Computed values

Q: What does LDA give for a Pb2SSe(100) slab (space group P4/nmm) (film 8.6 angstroms in thickness) (remark: doubtful: it includes the strain energy of another functional's geometry)?
A: The γ_surf is 0.40 J/m^2.

Task: estimate the GGA-PBE result for a CoGeNiSi(010) slab (space group Pmc2_1) (film 5.9 angstroms in thickness).
Answer: γ_surf 1.95 J/m^2

Task: estimate the GGA-PBEsol result for the (100) surface of LiCuS2 (space group Pnnm) (8.8 Å film).
Answer: γ_surf 0.34 J/m^2

Task: estimate the GGA-PBEsol result for the (100) surface of rutile (O2Ti) (film 6.9 angstroms in thickness).
Answer: γ_surf 0.93 J/m^2
In experiments on O2Ti (rutile, P42/mnm), the mean surface energy is 2.2 J/m² (anhydrous surface).

Q: What does PET-OMAD-S (machine-learned potential) give for a B2NP(11-20) slab (space group P3m1) (film 7.2 angstroms in thickness)?
A: The γ_surf is 0.30 J/m^2.

Q: What does GGA-PBEsol give for a β-Li3Sb(110) slab (film 9.2 angstroms in thickness)?
A: The γ_surf is 0.60 J/m^2.

Q: What does r²SCAN give for a GaInS3(11-20) slab (space group R3c) (film 9.5 angstroms in thickness)?
A: The γ_surf is 0.38 J/m^2.

Task: estimate the SevenNet-0 (machine-learned potential) result for a Pd3PtTe4(10-10) slab (space group P-3m1) (film 10.8 angstroms in thickness).
Answer: γ_surf 0.14 J/m^2

Q: What does GGA-PBEsol give for a CTi(10-10) slab (space group P6_3/mmc) (film 9.3 angstroms in thickness)?
A: The γ_surf is 1.99 J/m^2.
As measured, CTi (Fm-3m) has a mean surface energy of 1.19 J/m² (face).

Task: estimate the LDA result for a GaInPSb(11-20) slab (space group R3m) (film 8.5 angstroms in thickness) (remark: doubtful: it includes the strain energy of another functional's geometry).
Answer: γ_surf 0.68 J/m^2

Task: estimate the SevenNet-l3i5 (machine-learned potential) result for the (110) surface of Li2AgIn (space group F-43m) (9.2 Å film).
Answer: γ_surf 0.51 J/m^2

Task: estimate the PET-OMat-S (machine-learned potential) result for an Al2Cl3Ga2P3(100) slab (space group C2) (film 10.2 angstroms in thickness).
Answer: γ_surf 0.39 J/m^2

Q: What does GGA-PBE give for a HfO4Zr(010) slab (space group P2_1/m) (film 7.2 angstroms in thickness)?
A: The γ_surf is 0.92 J/m^2.

Q: What does LDA give for a PtSn4(110) slab (space group Ccce) (film 8.3 angstroms in thickness)?
A: The γ_surf is 0.78 J/m^2.

Q: What does PET-OMAD-S (machine-learned potential) give for a Cd2Hg2SeTe3(11-20) slab (space group R3m) (film 4.6 angstroms in thickness)?
A: The γ_surf is 0.18 J/m^2.

Q: What does GGA-PBE give for a HfN2Ti(110) slab (space group P4/mmm) (film 8.8 angstroms in thickness) (remark: doubtful: it includes the strain energy of another functional's geometry)?
A: The γ_surf is 1.36 J/m^2.